| crystal | symmetry | system | theory | remark | result |
|---|---|---|---|---|---|
| interstitially incorporated Cu in amorphous Ge2As3Se5 | - | average of the lowest-energy sites of the cells | DD-PBE0 on r²SCAN geometries | not checked against measurements; a learned potential made the glass; the guest binds to a flaw of the glass in some cells | transition level above valence band (+1/-1) 1.13 eV |
| InGaZnO4 | #10 | Au incorporated on the Ga sublattice, chemically ordered cations, lowest-energy relaxed structure in each charge state | DD-r²SCAN | not checked against measurements | transition level above valence band (+1/0) 1.22 eV; pressure coefficient of the transition level's height above the valence band (+1/0) -9 meV/GPa; pressure coefficient of the transition level's depth below the conduction band (+1/0) 32 meV/GPa |
| MgO | Fm-3m | Na on Mg's site, in its lowest form at each charge | DD-r²SCAN | not checked against measurements | transition level above valence band (0/-1) 1.29 eV; pressure coefficient of the transition level's height above the valence band (0/-1) -4 meV/GPa; pressure coefficient of the transition level's depth below the conduction band (0/-1) 69 meV/GPa |
| O interstitial in amorphous Ga2O3 | - | at the position where it settles into a peroxide moiety at charge 0, one O bridging Ga atoms at 1.95 and 1.97 Å, the other bridging Ga atoms at 1.91 and 2.03 Å | HSE06 | a learned potential made the glass; not checked against measurements, and a related check on crystals missed; one site in one model | transition level above valence band (0/-2) 1.98 eV |
| InSb | - | As incorporated on the In sublattice | DD-RSH-CAM | an unsure finite-size correction; a lower state may be missing; spin-orbit coupling matters here, and is left out; this method missed its lab check | transition level above valence band (+1/0) 0.34 eV; transition level below conduction band (+1/0) 0.10 eV |
| Ge_W defect in a free-standing 2H-WSe2 monolayer | - | - | r²SCAN+rVV10 + SOC | such values missed their lab check | transition level above valence band (-1/-2) 1.53 eV; transition level below conduction band (-1/-2) -0.12 eV; transition level relative to the vacuum level (-1/-2) -3.56 eV |
| monoclinic ZrO2 | - | As incorporated on the O sublattice, Wyckoff position 4e, coordinated by 3 Zr and 1 O at an average distance of 2.21 Å | r²SCAN with HSE06 band edges | the host's gap may be too narrow; this method missed its lab check | transition level above valence band (+3/+1) 2.68 eV; transition level below conduction band (+3/+1) 2.53 eV; transition level above valence band (+1/-1) 3.42 eV; transition level below conduction band (+1/-1) 1.79 eV |
| Se adatom defect on a suspended 1T-HfSe2 monolayer | - | - | rev-vdW-DF2 | such values missed their lab check | transition level above valence band (+2/0) -0.63 eV; transition level below conduction band (+2/0) 1.20 eV; transition level relative to the vacuum level (+2/0) -6.32 eV; transition level above valence band (0/-2) 0.87 eV; transition level below conduction band (0/-2) -0.30 eV; transition level relative to the vacuum level (0/-2) -4.83 eV |
| monoclinic HfO2 | - | Rh incorporated on the Hf sublattice, charge-state-specific ground-state geometry | r2SCAN | the spin is unsure; not checked against measurements | transition level above valence band (+1/0) 0.55 eV; pressure coefficient of the transition level's height above the valence band (+1/0) 17 meV/GPa; pressure coefficient of the transition level's depth below the conduction band (+1/0) -11 meV/GPa |
| tetragonal perovskite BaTiO3 | - | P incorporated on the Ti sublattice | HSE06 + a hydrogenic model with r²SCAN's band mass | the perfect host is probably unstable at 0 K; the host's gap is unsure; this method missed its lab check | transition level above valence band (+1/0) 3.37 eV; transition level below conduction band (+1/0) 0.00 eV |
| Te_ad on free-standing ML 2H-WS2 | - | - | dielectric-dependent range-separated hybrid r²SCAN | a charge is only barely stable; such values missed their lab check | transition level above valence band (0/-1) 2.86 eV; transition level below conduction band (0/-1) 0.07 eV; transition level relative to the vacuum level (0/-1) -3.57 eV |
| ordered Hf0.5Zr0.5O2 | #4 | Y incorporated on the Hf sublattice, chemically ordered alloy | DD-RSH-CAM | this method missed its lab check | transition level above valence band (+1/-1) 1.51 eV; transition level below conduction band (+1/-1) 5.23 eV |